Calculated properties

According to optPBE-vdW, YLuS3 (Cmcm) has a heat of formation of -2.3 eV atom⁻¹.
According to HSE06 hybrid DFT, Zr2W2C3 (R-3m) (remark: doubtful: it includes the strain energy of another functional's geometry) has a heat of formation of -0.6 eV atom⁻¹.
According to r²SCAN+rVV10, a nanosheet of Sn2Te3 (R-3m) (1-layer) has a heat of formation of -0.2 eV atom⁻¹.
At the PET-OMat-S (machine-learned potential) level, Sr2Ca2Zn3 (R-3m) shows a heat of formation of -0.1 eV atom⁻¹.
According to PET-OMat-S (machine-learned potential), Nb3VCu8 (C2/m) has a heat of formation of 0.1 eV atom⁻¹.
At the r²SCAN+D3(BJ)-ATM level, Sc2Zn2O5 (P-3m1) shows a heat of formation of -2.7 eV atom⁻¹.
At the MACE-MPA-0+D3(BJ) (machine-learned potential) level, CdInSbS (R3m) shows a heat of formation of -0.3 eV atom⁻¹.
According to r2SCAN meta-GGA, Sr2HfZrO6 (I4/m) has a heat of formation of -3.7 eV atom⁻¹.
According to HSE06 hybrid DFT, LaSe2 (Immm) has a heat of formation of -1.9 eV atom⁻¹.
At the BLYP+D3 level, BiSbSe3 (Cm) (remark: doubtful: it includes the strain energy of another functional's geometry) shows a heat of formation of -0.3 eV atom⁻¹.
According to r²SCAN+D3(BJ), a sheet of TiTe (P4/nmm) (1 layer) has a heat of formation of -0.7 eV atom⁻¹.
At the DFT (PBEsol) level, Lu4SO7 (Cm) shows a heat of formation of -2.7 eV atom⁻¹.